Task: estimate the r2SCAN+rVV10 result for a ScAl$_{3}$(100) (Pm-3m)/GeF$_{2}$(011) (P2$_{1}$2$_{1}$2$_{1}$) junction.
Answer: shortest interatomic distance across the interface 1.70 Å and interface dipole -0.0714 eV

Task: estimate the r2SCAN+rVV10 result for an YInO$_{3}$(10-10) (P6$_{3}$cm)/Cu$_{2}$ZnGeTe$_{4}$(100) (I-4) junction.
Answer: work of interfacial separation 0.653 J m⁻², shortest interatomic distance across the interface 1.96 Å and interface dipole -0.896 eV

Q: What does r2SCAN+rVV10 with HSE06 band edges give for AgInSe$_{2}$(110) (I-42d) grown on SiO$_{2}$(01-11) (P3$_{2}$21), lattice match 2?
A: The valence-band offset (AgInSe$_{2}$ minus SiO$_{2}$) is 3.20 eV and the conduction-band offset (AgInSe$_{2}$ minus SiO$_{2}$) is -3.78 eV.

Task: estimate the r2SCAN+rVV10 with HSE06 band edges result for Ibam SiS2(010) on P-4m2 AlInP2(001) [zincblende (100)].
Answer: valence-band offset (SiS$_{2}$ minus AlInP$_{2}$) -2.38 eV and conduction-band offset (SiS$_{2}$ minus AlInP$_{2}$) -0.691 eV

Q: What does r2SCAN+rVV10 with HSE06 band edges give for TiNiSn(100) (F-43m) covered by Pt(100) (Fm-3m) (remark: this method failed a lab check: a barrier's change between two metals on one substrate)?
A: The n-type Schottky barrier height is 0.146 eV and the p-type Schottky barrier height is 0.449 eV.

Task: estimate the r2SCAN+rVV10 result for a K(100) (Im-3m)/SrHfO$_{3}$(010) (Pnma) junction (remark: this method failed a lab check: work of separation).
Answer: work of interfacial separation 0.504 J m⁻²

Task: estimate the a dielectric-dependent hybrid+SOC result for the AgNbO$_{3}$/K$_{0.5}$Ag$_{0.5}$Nb$_{0.75}$Sb$_{0.25}$O$_{3}$ heterojunction, pseudomorphic on AgNbO$_{3}$(001).
Answer: valence-band offset (AgNbO$_{3}$ minus K$_{0.5}$Ag$_{0.5}$Nb$_{0.75}$Sb$_{0.25}$O$_{3}$) 0.617 eV, computed E$_{g}$(AgNbO$_{3}$) 2.26 eV and computed E$_{g}$(K$_{0.5}$Ag$_{0.5}$Nb$_{0.75}$Sb$_{0.25}$O$_{3}$) 2.93 eV

Task: estimate the r2SCAN+rVV10 with HSE06 band edges result for MgPSe$_{3}$(0001) (R-3) covered by In(101) (I4/mmm) (remark: this method failed a lab check: a barrier's change between two metals on one substrate).
Answer: n-type Schottky barrier height 0.398 eV and p-type Schottky barrier height 2.60 eV

Task: estimate the r2SCAN+rVV10 result for a Cu(111) (Fm-3m)/Te$_{2}$O$_{5}$(100) (P2$_{1}$) junction.
Answer: shortest interatomic distance across the interface 1.92 Å and interface dipole -2.01 eV

Q: What does r2SCAN meta-GGA give for BaZnO2 in P3121?
A: The heat of formation is -2.26 eV per atom.

Q: What does r2SCAN+rVV10 give for an Al(111) (Fm-3m)/AlNbO$_{4}$(20-1) (C2/m) junction, lattice match 4?
A: The shortest interatomic distance across the interface is 1.88 Å and the interface dipole is 0.379 eV.

Task: estimate the r2SCAN+rVV10 with HSE06 band edges result for monolayer WTeS stacked on monolayer PtSeS.
Answer: conduction-band offset (WTeS minus PtSeS) 0.214 eV

Task: estimate the r2SCAN+rVV10 with HSE06 band edges result for Ia-3 Sc2O3(110) on F-43m AlP(110).
Answer: valence-band offset (Sc$_{2}$O$_{3}$ minus AlP) -2.21 eV and conduction-band offset (Sc$_{2}$O$_{3}$ minus AlP) 1.21 eV

Task: estimate the derived from HSE06 and from an estimate of the branch point (r2SCAN) result for Ba$_{2}$Zn$_{3}$As$_{2}$O$_{2}$ in I4/mmm.
Answer: shifted branch-point energy relative to the valence band maximum 0.572 eV

Task: estimate the r2SCAN+rVV10 with HSE06 band edges result for MoS$_{2}$(0001) (P6$_{3}$/mmc) grown on GaP(110) (F-43m).
Answer: valence-band offset (MoS$_{2}$ minus GaP) 0.192 eV and conduction-band offset (MoS$_{2}$ minus GaP) -0.574 eV

Q: What does r2SCAN+rVV10 give for a Fe$_{3}$C(010) (Pnma)/BaMg$_{2}$P$_{2}$(0001) (P-3m1) junction, lattice match 2 (remark: this method failed a lab check: work of separation)?
A: The work of interfacial separation is 2.02 J m⁻².

Q: What does r2SCAN+rVV10 give for ZrSeS on MoSe2?
A: The interlayer binding energy is 15.4 meV/Å^2, the interlayer spacing is 3.40 Å and the interface dipole is 0.0649 eV.

Q: What does r2SCAN+rVV10 give for a CuAl(11-2) (C2/m)/SrZn$_{2}$As$_{2}$(10-11) (P-3m1) junction?
A: The shortest interatomic distance across the interface is 2.39 Å and the interface dipole is 0.721 eV.

Q: What does HSE06+SOC give for the In$_{0.4375}$Ga$_{0.5625}$P/AlAs$_{0.8125}$P$_{0.1875}$ heterojunction, pseudomorphic on GaAs(001)?
A: The conduction-band offset (AlAs$_{0.8125}$P$_{0.1875}$ minus In$_{0.4375}$Ga$_{0.5625}$P) is -0.154 eV, the valence-band offset (In$_{0.4375}$Ga$_{0.5625}$P minus AlAs$_{0.8125}$P$_{0.1875}$) is 0.159 eV, the computed E$_{g}$(In$_{0.4375}$Ga$_{0.5625}$P) is 1.95 eV and the computed E$_{g}$(AlAs$_{0.8125}$P$_{0.1875}$) is 1.96 eV.

Task: estimate the r2SCAN+rVV10 result for a ZrSiO$_{4}$(110) (I4$_{1}$/amd)/Ag$_{2}$SO$_{4}$(111) (Fddd) junction.
Answer: work of interfacial separation 0.781 J m⁻², shortest interatomic distance across the interface 2.11 Å and interface dipole 1.65 eV

Task: estimate the r2SCAN+rVV10 result for a ZnPdF$_{6}$(0001) (R-3)/InF$_{3}$(0001) (R-3c) junction.
Answer: work of interfacial separation 1.20 J m⁻², shortest interatomic distance across the interface 1.94 Å and interface dipole 0.849 eV

Q: What does r2SCAN+rVV10 give for I4/mmm WSi2(001) on Fm-3m LaSb(100)?
A: The work of interfacial separation is 1.86 J m⁻², the shortest interatomic distance across the interface is 3.07 Å and the contact potential across the interface is 0.687 eV.

Task: estimate the HSE06 with r2SCAN's spin-orbit shift result for monolayer SnSe$_{2}$ stacked on monolayer GaSe.
Answer: computed E$_{g}$(GaSe) 2.98 eV and computed E$_{g}$(SnSe$_{2}$) 1.45 eV

Task: estimate the r2SCAN meta-GGA result for Bi/CdZnTe$_{2}$(110).
Answer: interfacial energy 0.460 J m⁻²

Q: What does r2SCAN+rVV10 give for a Mg$_{3}$NF$_{3}$(100) (Pm-3m)/BaSnO$_{3}$(100) (Pm-3m) junction?
A: The work of interfacial separation is 3.21 J m⁻², the shortest interatomic distance across the interface is 2.08 Å and the interface dipole is -0.625 eV.

Q: What does r2SCAN+rVV10 give for a MnPt(110) (P4/mmm)/LaNbO$_{4}$(010) (C2/c) junction (remark: this method failed a lab check: work of separation)?
A: The work of interfacial separation is 1.43 J m⁻².

Q: What does HSE06+SOC give for the In$_{0.5}$Al$_{0.5}$P/ZnSe heterojunction, pseudomorphic on Ge(110)?
A: The valence-band offset (In$_{0.5}$Al$_{0.5}$P minus ZnSe) is 0.257 eV, the computed E$_{g}$(In$_{0.5}$Al$_{0.5}$P) is 2.17 eV and the computed E$_{g}$(ZnSe) is 2.32 eV.

Q: What does r2SCAN+rVV10 with HSE06 band edges give for SrTiN$_{2}$(001) (P4/nmm) covered by CoGa(110) (Pm-3m) (remark: this method failed a lab check: a barrier's change between two metals on one substrate)?
A: The n-type Schottky barrier height is 1.51 eV and the p-type Schottky barrier height is 0.407 eV.

Q: What does r2SCAN+rVV10 with HSE06 band edges give for Bi$_{2}$Te$_{3}$ monolayer in contact with Ag(110) (remark: this method failed a lab check: a barrier's change between two contacts, against spectra)?
A: The p-type Schottky barrier height is 1.49 eV.

Task: estimate the r2SCAN+rVV10 result for an InF$_{3}$(01-12) (R-3c)/CaZn$_{2}$P$_{2}$(10-11) (P-3m1) junction.
Answer: work of interfacial separation 0.837 J m⁻², shortest interatomic distance across the interface 2.03 Å and interface dipole 2.05 eV

Task: estimate the r2SCAN+rVV10 result for a Ba$_{2}$CaWO$_{6}$(001) (I4/m)/CaS(100) (Fm-3m) junction.
Answer: work of interfacial separation 1.24 J m⁻², shortest interatomic distance across the interface 2.52 Å and interface dipole -1.22 eV

Q: What does r2SCAN+rVV10 give for a ScGe$_{2}$(010) (Cmcm)/Ba$_{2}$SnO$_{4}$(001) (I4/mmm) junction (remark: this method failed a lab check: work of separation)?
A: The work of interfacial separation is 0.953 J m⁻².